Q: What does DFT (PBEsol) give for W at the (10-13)[1-210] symmetric tilt grain boundary in hcp Ru (one solute atom per 0.67 nm²) (remark: the same calculation in r2SCAN missed its lab check)?
A: The solute segregation energy to the lowest-energy site from a substitutional site in bulk Ru (negative if bound) is -0.31 eV.